{"formula": "LaScN2", "sg": "Cmmm", "xc": "PBEsol", "cell volume per atom [Å³ per atom]": 14.7}
{"formula": "ordered Si0.25Ge0.75O2", "sg": "P1", "xc": "MACE-MPA-0+D3(BJ) (machine-learned potential)", "cell volume per atom [Å³ per atom]": 16.8}